Calculated properties

DD-PBE0 on HSE06 geometries predicts that Li on Al's site next to Ti on Al's site in wurtzite AlN (P63mc) (charge +1, spin 1, about C1 symmetry, nucleus: Al with 4 N at 1.87 to 1.89 Å, 1.89 Å from the atom with the most spin) (remark: the ground state is unsure) has a ²⁷Al quadrupolar coupling constant of 4.02 MHz and an integrated spin magnetization in the atom's Voronoi volume of -0.001 electrons. HSE06 hybrid DFT predicts that a cobalt atom occupying an aluminum lattice site (Co_Al) in α-Al2O3 (charge +1, spin 1/2, about C3 symmetry, nucleus: Al with 6 O at 1.83 to 2.01 Å, 2.64 Å from the atom with the most spin) has a ²⁷Al quadrupolar coupling constant of 4.58 MHz, a quadrupole asymmetry parameter of 0.00, an integrated spin magnetization in the atom's Voronoi volume of 0.002 electrons, a l = 0 projected spin population in the atom's PAW sphere of 0.001 electrons and a PAW-sphere p spin population of the atom of 0.001 electrons.